When Mg2 S1 Se1 [P3m1, #156] is calculated with PET-OMAD-S (machine-learned potential), the ΔE_f is -1.31 eV atom⁻¹.

We ran PET-OMAD-S (machine-learned potential) on S1 Se2 Te1 Zn4 [C2/m, #12] and found that its ΔE_f is -0.38 eV atom⁻¹.

When Lu1 Mn2 O6 Sc1 [P3̄m1, #164] is calculated with LAK, the net magnetic moment μ is 0.80 μ_B/atom.

When Hg1 S4 Zn3 [Pm, #6] (+1% isotropic strain within the (010) plane) is calculated with Stillinger-Weber (force field), the volume per atom is 21.3 A^3/atom.

We ran PBE on Co3 Mn2 S2 [R3̄m, #166] and found that its net magnetic moment μ is 1.04 μ_B/atom.

When Al1 Ga1 Zn1 [P4mm, #99] is calculated with PBEsol, the minimum optical phonon frequency ω_min at the Γ point (imaginary modes negative) is 22.06 1/cm.

When In4GaAlP6 [Cm] (-3% uniaxial strain along [100]) is calculated with PBEsol, the electron effective mass is 0.10 m_0.

When Au4In3Sn [Pmm2] is calculated with PBE+D3, the near-Fermi-level density of states (DOS, window half-width ≈ 0.2 eV) is 0.315 states/eV per atom.